DFT (PBEsol) predicts that the band of the rock of CH3 bonded to Si (mixed with the antisymmetric Si-C stretch of CH3 bonded to Si; the 3rd highest in wavenumber of 3 such; 2 modes per cell) at the reacting site after the step O-H* + SiMe3(NMe2) → O-SiMe3* + HNMe2 on SiO₂(101) (α-cristobalite) terminated by 2.4 OH and 2.4 trimethylsilyloxy groups per nm² (1.6 nm² surface cell) (remark: not checked against measurements; one of several forms of this termination; the product may have lower forms; less sure, as it couples to atoms that were held; rough, from few k-points) has an infrared intensity per cell, sum of the two in-plane polarizations of 31 km/mol.